Crystal & Symmetry & Method & Result \\
\hline
zirconium lead phosphide Zr$_5$Pb$_3$P & P6$_3$/mcm & DFT-r2SCAN & shortest Zr–P bond length 2.62 Å; closest Zr–Zr contact distance 3.02 Å; shortest Zr–Pb bond length 3.03 Å \\
yttrium cobalt bromide Y$_6$CoBr$_{10}$ & P$\bar{1}$ & r2SCAN+rVV10 & m$_h$* at 10° from [01$\bar{1}$] 2.2 m₀; m$_h$* at 11° from [1$\bar{1}$$\bar{1}$] 3.3 m₀; m$_h$* at 18° from [111] 7.1 m₀ \\
scandium zirconium carbide ScZr$_3$C$_2$ & P$\bar{3}$m1 & DFT-r2SCAN & unscreened free-electron (Drude) plasma energy 2.38 eV; unscreened plasma energy (minimum over polarisation directions) 2.30 eV; lowest volume plasmon energy E$_p$ 15.61 eV; solar energy absorption of an opaque layer 53 %; fraction of daylight transmitted by a 10-nm-thick film 50 %; width of the hyperbolic region 0.00 eV \\
lanthanum titanium rhodium germanide La$_2$TiRh$_3$Ge$_4$ & P$\bar{4}$m2 & DFT-r2SCAN & ρ$_{calc}$ 8.01 g/cm3 \\
SbO$_5$S & P$\bar{1}$ & DFT-r2SCAN & mean Sb Bader volume 12.8 Å^3; mean S Bader volume 3.5 Å^3; mean O Bader volume 16.1 Å^3 \\
intermetallic LaCu$_2$Al$_5$ & Immm & DFT-r2SCAN & average Bader charge of La 1.40 e; average Bader charge of Cu -2.77 e; average Bader charge of Al 0.83 e \\
RePO5 & C2/c & DFT-r2SCAN & elastic stiffness C11 291 GPa; elastic stiffness C12 72.9 GPa; elastic stiffness C13 32.5 GPa; elastic stiffness C22 92.7 GPa; elastic stiffness C23 30.2 GPa; elastic stiffness C33 114 GPa \\
intermetallic ZrNi$_4$Cu & F$\bar{4}$3m & DFT-r2SCAN & elastic stiffness C11 298 GPa; elastic stiffness C12 144 GPa; elastic stiffness C44 100 GPa \\
SrPbSn2Br8 & P2/m & r2SCAN shifted to the HSE06 gap + spin-orbit coupling & refractive index n (λ → ∞) 2.16; clamped-ion dielectric permittivity ε(∞) 4.68; index of refraction n for 589 nm light 2.32; optical birefringence (λ → ∞) 0.038; Δn at 589 nm 0.060; Abbe value 8.0 \\
LiNiGa & P63/mmc & DFT-r2SCAN & average Bader charge of Li 0.84 e; average Bader charge of Ni -0.65 e; average Bader charge of Ga -0.19 e \\
intermetallic Hf$_3$ZrPt$_4$ & Pm & DFT-r2SCAN & shortest Hf–Pt bond length 2.74 Å; shortest Zr–Pt bond length 2.74 Å \\
SnGaCuNiLa & P4/nmm & DFT-r2SCAN & reflectance at a wavelength of 450 nm 44 %; reflectance at a wavelength of 550 nm 45 %; reflectance at a wavelength of 633 nm 51 %; reflectance at a wavelength of 650 nm 53 % \\
magnesium antimonide Mg$_3$Sb & I4/mmm & DFT-r2SCAN & ε″ (interband, 3 eV) 21; ε″ (interband, 5 eV) 3.7 \\
calcium gold germanide Ca$_3$Au$_2$Ge & Cmmm & DFT-r2SCAN & volume-normalised absorption cross-section of a small spherical particle in water over 400–700 nm 36 μm²/μm³; volume-normalised absorption cross-section of a small spherical particle in water over 700–1350 nm 4.3 μm²/μm³ \\
PuCs$_2$I$_4$Br$_2$ & C2/m & r2SCAN+rVV10 & total magnetic moment per atom 0.00 μ_B/atom \\
scandium copper sulfide Sc$_3$CuS & Cmcm & DFT-r2SCAN & D(E$_F$) 0.57 per eV per atom \\
CrP$_2$O$_6$ & C2/c & r2SCAN+U & compression modulus 48 GPa \\
Al$_2$Ir$_2$CoCrZr$_2$ & P$\bar{4}$m2 & DFT-r2SCAN & ħω_p 1.85 eV; r.m.s. Fermi speed 2.64 ×10⁵ m/s; ρ$_0$ × λ 41.7 ×10⁻¹⁶ Ω m²; min. plasma freq. 0.98 eV; plasma frequency along the direction where it is highest 2.89 eV; best-axis ρλ 18.6 ×10⁻¹⁶ Ω m² \\
AuHf$_4$N$_2$S & No. 187 & DFT-r2SCAN & lightness (L*) 80; CIE 1976 a* coordinate 0.00; b* (CIELAB color) 10; chroma C* 10 \\
iron tin fluoride FeSnF$_4$ & P2$_1$/c & r2SCAN+U & average spin moment per Fe atom including induced moments 4 μ_B \\
AlYbO$_3$ perovskite & - & DFT-r2SCAN & per-atom electron population of the occupied Yb(5d) states 1.1; occupied Yb 5d band center relative to the valence band maximum -3.21 eV; per-atom electron population of the occupied Yb(4f) states 13; occupied Yb 4f band center relative to the valence band maximum -1.36 eV; per-atom electron population of the occupied Al(3p) states 0.7; occupied Al 3p band center relative to the valence band maximum -4.13 eV \\
intermetallic Ba$_2$Ga & I4/mmm & r2SCAN+rVV10 & gallium site moment -0.06 μ_B \\
hexagonal CaH$_2$ & - & r2SCAN shifted to the HSE06 gap & RI at 589 nm (polarization ⊥ c) 2.26; index of refraction for c-polarized light (589 nm) 2.11 \\
manganese niobium sulfide MnNbS$_4$ & P2/m & r2SCAN+rVV10 & Mn 3d projected DOS at the Fermi level (states/eV per Mn atom) 0.40; Nb 4d projected DOS at the Fermi level (states/eV per Nb atom) 0.74; S 3p projected DOS at the Fermi level (states/eV per S atom) 0.20 \\